Simulation summary

1. amorphous In-Ga oxide (In:Ga = 1:2), O atom (bonded to 1 In and 2 Ga at 1.87 to 2.06 Å), defect-free, quenched sample 1: r2SCAN with semicore states (remark: such values missed their lab check; a learned potential made the glass) ¹⁷O NMR quadrupolar coupling parameter C_Q 4.50 MHz
2. wurtzite AlN with Zn on 25% of the cation sites and Ti on 25% of the cation sites, stress-free, one quasi-random Al24Zn12Ti12N48 cell: r2SCAN+rVV10 V per cation 22.32 Å^3, c/a lattice parameter ratio 1.586, u_avg (wurtzite internal parameter) 0.3834
3. amorphous In-Ga-Zn oxide (In:Ga:Zn = 1:4:1), In atom (neighbours O at 2.15, 2.16, 2.17, 2.23, 2.26 and 2.34 Å; nearest metal Ga at 3.10 Å; 4.9 Å from the defect) at an O vacancy holding one H (charge 0; as H on metal; the missing O was bonded to 2 Ga and 1 Zn; nearest metals Ga at 1.7 Å, Ga at 2.0 Å, Zn at 2.2 Å, Ga at 3.3 Å and Ga at 3.3 Å): LAK on r2SCAN geometries (remark: not checked against measurements; a learned potential made the glass; it may ionize in a larger cell; the isotropic part lacks core polarization; this form is never the stable one in HSE06) a_iso(¹¹⁵In) 244 MHz, smallest-magnitude eigenvalue of the In-115 hyperfine matrix 241 MHz, middle eigenvalue of the In-115 hyperfine matrix (ordered by magnitude) 242 MHz, principal ¹¹⁵In hyperfine coupling constant of greatest magnitude 250 MHz
4. amorphous InGaZnO4 with 6.9 OH per nm², reaction O-H* + O-BCl2* → (O)2BCl* + HCl (later ligand exchange; following O-H* + BCl3 → O-BCl2* + HCl; the grafted B is bonded to one O and one OH of the surface), 1.16 nm² cell: ωB97M-V//r2SCAN+rVV10 (remark: not checked against measurements; one patch of a glass that a learned potential made) desorption energy of the gaseous product 0.42 eV
5. reaction RhCp(CO)2* → Rh(cyclo[CCHCHCHCH])(CO)2* + H* on Rh(111) precovered with 3.8 NH per nm², lateral cell area: 1.57 nm²: optB88-vdW//rev-vdW-DF2 (remark: the same calculation in rev-vdW-DF2 missed its lab check on clean surfaces' barriers) energy barrier for the surface reaction from the adsorbed initial state 0.80 eV, transition-state level on the energy profile, with the gas-phase reactant as zero -2.12 eV, ΔETS relative to the clean surface (gas-phase reference for both) 0.31 eV
6. low quartz (SiO2), Fe_{Si} defect, charge -1, spin 5/2, about C2 symmetry, nucleus: Si with 4 O at 1.58 to 1.63 Å, 3.14 Å from the atom with the most spin, mean of 2 alike: DD-PBE0 on HSE06 geometries atomic spin population (Voronoi partitioning) 0.011 electrons
7. undoped tetragonal Hf0.5Zr0.5O2 (P42/nmc) with charge-uncompensated vacancies on 4.69% of O sites, 0 GPa, Hf16Zr16O61 quasirandom supercell, single configuration: r2SCAN+rVV10 average Bader charge of Hf 2.73 e, average Bader charge of Zr 2.48 e, average Bader charge of O -1.37 e
8. β-Si3N4 (space group P63/m), P_{N} defect, 6h N site, charge +1, 1 unpaired electron, no free-carrier scattering, 1e20 defects/cm³: HSE06 (partly with r2SCAN force constants) + T-matrix and Boltzmann transport (remark: the same calculation in r2SCAN missed its lab check on dopants that give free carriers; the defect's scattering is probably a little low; leaves out scattering by the defect's spin or reorientation; this method makes the pure crystal's conductivity far too high) average rate of phonon scattering by defects at 2 THz from bond-stiffness changes alone 2.6 ns⁻¹, average rate of phonon scattering by defects at 3 THz from bond-stiffness changes alone 74 ns⁻¹, average rate of phonon scattering by defects at 4 THz from bond-stiffness changes alone 210 ns⁻¹, average rate of phonon scattering by defects at 6 THz from bond-stiffness changes alone 110 ns⁻¹, average rate of phonon scattering by defects at 8 THz from bond-stiffness changes alone 120 ns⁻¹, average rate of phonon scattering by defects at 12 THz from bond-stiffness changes alone 120 ns⁻¹
9. SnF4 adsorbed on hydroxylated α-Al2O3(0001), with 15.3 bridging OH per nm², coverage 0.73 per nm², intact: ωB97M-V//r2SCAN+rVV10 (remark: not checked against measurements; at best metastable, as a reacted form is lower in r2SCAN+rVV10; a bond of the surface opens) binding energy to the surface (negative if bound) -2.15 eV
10. hydroxylated monoclinic ZrO2 (-111) surface with a bridging OH density of 4.5 nm⁻², reaction MoCp2H2 → MoH(C5H5)2* + H* (MoCp2H2 = bis(cyclopentadienyl)dihydridomolybdenum), 10 Pa gas pressure, 1.33 nm² cell: transition-state theory on HSE06-D3(BJ)//r2SCAN+rVV10 (remark: r2SCAN+rVV10 missed its lab check on sticking probabilities; includes a rearrangement of the surface; the product can fall back, so it assumes a further step that takes 1 s; with estimated vibrations) lg(r_net / s⁻¹) per site, competing pathways excluded, T = 150 °C -16.2, lg(r_net / s⁻¹) per site, competing pathways excluded, T = 250 °C -13.0, lg(r_net / s⁻¹) per site, competing pathways excluded, T = 350 °C -11.6, lg(r_net / s⁻¹) per site, competing pathways excluded, T = 450 °C -11.8
11. Si, Li_{i} defect, 1×10²⁰ cm⁻³ of defects in the +1 charge state, neglecting phonon-carrier scattering: HSE06 (partly with r2SCAN force constants) + T-matrix and Boltzmann transport (remark: the same calculation in r2SCAN missed its lab check on dopants that give free carriers) phonon thermal conductivity at room temperature including only the defect's force-constant perturbation and not its mass 148 W m-1 K-1
12. 2H-MoTe2 (space group P63/mmc), Ti_{Mo} defect: r2SCAN+rVV10 with HSE06 band edges (remark: such peaks were too low in GaN; this method missed its lab check on levels) peak emission energy Eem for hole capture at charge -2 (if radiative) 0.68 eV
13. a shorted capacitor of tetragonal (P4mm) BaTiO3 (001) between Pt(001) electrodes, 25 cation planes thick, ending in TiO2, fcc Pt strained to fit the film, abrupt single-domain model: PBEsol with a finer k-mesh on r2SCAN+rVV10 geometries (remark: the same calculation in HSE06 missed its lab check; carriers spilled into the film in r2SCAN+rVV10, so barriers and fields reflect a pinned band edge, not the interface) electron injection barrier at the electrode from which the polarization points away 0.28 eV, n-type Schottky barrier with polarisation pointing towards the interface -0.16 eV, hole Schottky barrier height with polarization pointing away from the interface 1.54 eV, hole Schottky barrier height with polarization pointing toward the interface 1.97 eV
14. As substituting for Si at the coincidence interface of B20 CoSi(001) with O-terminated α-quartz SiO2(0001), one solute atom per 1.54 nm², matched at 8:7 surface cells, rotated by 0°, SiO2 strained by 2.9% and 1.8%: r²SCAN (remark: not checked against measurements; an idealized interface, with no sites tried inside the SiO2; the partner has distorted; the host has moments that may be an artifact; the interface was relaxed in a higher electronic state; the conductor would break within itself first; the fracture surfaces are metastable; the bare oxygen-rich face may have a lower form) bulk-to-free-surface segregation energy of a substitutional solute, bulk CoSi to CoSi fracture surface (negative ⇒ segregation favoured) -2.57 eV
15. MoO2Cl2 adsorbed on the Si-terminated (112) surface of tetragonal MoSi2: rev-vdW-DF2 (remark: some starts fell apart, so it may be short-lived) ΔE_ZPE upon adsorption 0.02 eV, total net Bader charge summed over the adsorbate atoms -2.06 e, work function change upon adsorption at one adsorbate per 1.24 nm² 0.63 eV, highest harmonic wavenumber of the adsorbate 650 cm^-1
16. CuAl2 (space group I4/mcm), (1 0 0) facet, outer planes as cut: Al2/Cu2/Al2/Al2 at depths of 0.0/1.0/1.9/3.0 Å, axes: 6.0 × 6.0 × 4.9 Å: rev-vdW-DF2 (remark: not checked against measurements) work function 4.5 eV